Computed values

[r²SCAN] Mo2RuIr5Al4 (I4/mmm, No. 139), under uniaxial strain of +1.6% in the [100] direction: density of states within about 0.4 eV of the Fermi level = 0.284 states/eV per atom, energy relative to the unstrained cell = 4.106 meV/atom, uniaxial stress, positive in tension = 5.873 GPa